DFT results

* Cu (Fm3̄m), cleavage along a (100) plane doped with Ti at Cu sites, Ti coverage 3.92 atoms nm⁻² or 1 per 4 primitive 1×1 cells, no net cell charge, cleavage through a 1.79 Å interlayer gap: PBEsol on rescaled r2SCAN geometries (remark: not checked against measurements; may be of another magnetic state) change in rigid work of separation per Ti atom relative to the pure crystal 0.42 eV, critical stress σ_c for rigid cleavage, estimated at the r²SCAN peak-stress opening 25.4 GPa, peak traction change Δσ_max/σ_max,0 relative to the pure crystal (estimated at the r²SCAN peak opening) 1.9 %